DFT results

Y3Cu4As4 (space group #71) was studied in optB88-vdW (remark: doubtful: it includes the strain energy of another functional's geometry), where its heat of formation equals -0.7 eV per atom. Within TPSS, In2SnSe3 (space group #11) (remark: doubtful: it includes the strain energy of another functional's geometry) is found to have a heat of formation of -0.5 eV per atom. RuCo3NiAg3 (space group #1) (P1 ordered phase, 47% dissimilar pairs) was studied in PBEsol, where its heat of formation equals 0.3 eV per atom. Sc4Bi3S (space group Cmmm) was studied in r2SCAN, where its heat of formation equals -1.1 eV per atom. MgHg2Te3 (space group #164) was studied in r2SCAN, where its heat of formation equals -0.3 eV per atom. Within RPA@r2SCAN, Hf3Pt (space group Pm-3n) is found to have a heat of formation of -0.5 eV per atom. V3Re4Si (space group Pmmm) was studied in r2SCAN, where its heat of formation equals -0.4 eV per atom. Ba2SnAs2 (space group Immm) was studied in PBEsol, where its heat of formation equals -0.9 eV per atom. NbIr4Al (space group #216) was studied in PET-OMat-S (machine-learned potential), where its heat of formation equals -0.1 eV per atom. NbW3S3Se5 (space group #156) was studied in rev-vdW-DF2, where its heat of formation equals -0.8 eV per atom. Within PET-MAD-S 1.6+D3(BJ) (machine-learned potential), Hg2SnSiP4 (space group #40) is found to have a heat of formation of 0.0 eV per atom. Within OFR2, Y4TiP5 (space group #87) is found to have a heat of formation of -1.6 eV per atom. Within r2SCAN+D3(BJ), TaIr3 (space group I4/mmm) is found to have a heat of formation of -0.7 eV per atom. Within MS2, TaWSe5 (space group C2/c) (remark: doubtful: it includes the strain energy of another functional's geometry) is found to have a heat of formation of -0.1 eV per atom. GaAlSb2 (space group #115) (P-4m2 ordered phase, 22% dissimilar pairs) was studied in HSE06, where its heat of formation equals -0.3 eV per atom. WAg2Co (space group Cmcm) was studied in HSE06 (remark: doubtful: it includes the strain energy of another functional's geometry), where its heat of formation equals 1.0 eV per atom. Y2ZnSb4 (space group #115) was studied in PBEsol, where its heat of formation equals -0.7 eV per atom. Within r2SCAN+SOC, Au2ZnGa3 (space group P42/mcm) is found to have a heat of formation of -0.2 eV per atom. Lu6AsS4 (space group #63) was studied in SevenNet-l3i5 (machine-learned potential), where its heat of formation equals -1.6 eV per atom. Ga2Al4N3P3 (space group P3m1) was studied in r2SCAN+SOC, where its heat of formation equals -0.7 eV per atom. Within N12, Ni6CuAu (space group #10) is found to have a heat of formation of 0.1 eV per atom. Cu3S2Se (space group P-4m2) was studied in r2SCAN, where its heat of formation equals -0.3 eV per atom. MnNiSn4 (space group P4/mmm) was studied in PET-OMat-S (machine-learned potential) (remark: not the ground state), where its heat of formation equals 0.0 eV per atom. Within HSE06, Rh2CoCuAl4 (space group R-3m) is found to have a heat of formation of -0.8 eV per atom. InTiTe2 (space group #123) was studied in RPA@PBEsol (remark: doubtful: it includes the strain energy of another functional's geometry), where its heat of formation equals -0.4 eV per atom. La2NiSn (space group #62) was studied in BEEF-vdW, where its heat of formation equals -0.6 eV per atom. Within r2SCAN, Pb2Ge3Se5 (space group #166) is found to have a heat of formation of -0.3 eV per atom. TaNbCo3Ni3 (space group Amm2) was studied in LDA (remark: doubtful: it includes the strain energy of another functional's geometry), where its heat of formation equals -0.3 eV per atom. HfSnTe4 (space group #12) was studied in r2SCAN+D3(BJ), where its heat of formation equals -0.5 eV per atom. SmSb2O4Cl (space group #123) was studied in SevenNet-l3i5 (machine-learned potential), where its heat of formation equals -2.0 eV per atom. Within PBEsol, Nb4CrMoB4 (space group P4/m) is found to have a heat of formation of -0.7 eV per atom. Zn3CdSe4 (space group #8) was studied in PET-OMat-S (machine-learned potential), where its heat of formation equals -0.7 eV per atom.